First-principles data

HfTcSi in P-62m by r2SCAN with spin-orbit coupling => mean spin-splitting energy ⟨ΔE⟩ at E$_F$ (r²SCAN) 46 meV
orthorhombic ScTaNi₂Si₂ in #31 by r2SCAN with spin-orbit coupling => mean spin-splitting energy ⟨ΔE⟩ at E$_F$ (r²SCAN) 25 meV
SrRhPb$_3$ in I4mm by r2SCAN with spin-orbit coupling => mean spin-splitting energy ⟨ΔE⟩ at E$_F$ (r²SCAN) 142 meV
BiPdSe in P213 by r2SCAN with spin-orbit coupling => mean spin-splitting energy ⟨ΔE⟩ at E$_F$ (r²SCAN) 51 meV
PtGeTe3 in R3m by r2SCAN with spin-orbit coupling => mean spin-splitting energy ⟨ΔE⟩ at E$_F$ (r²SCAN) 39 meV
MgRhIr$_2$ in Imm2 by r2SCAN with spin-orbit coupling => mean spin-splitting energy ⟨ΔE⟩ at E$_F$ (r²SCAN) 105 meV
Li$_2$IrSn in F$\bar{4}$3m by r2SCAN with spin-orbit coupling => mean spin-splitting energy ⟨ΔE⟩ at E$_F$ (r²SCAN) 176 meV
TlTa$_2$Se$_4$ in Imm2 by r2SCAN with spin-orbit coupling => mean spin-splitting energy ⟨ΔE⟩ at E$_F$ (r²SCAN) 161 meV